Simulation summary

Within r²SCAN, NiRu2Pt2 (I4/mmm) is found to have a computed band-gap energy of 0.00 eV.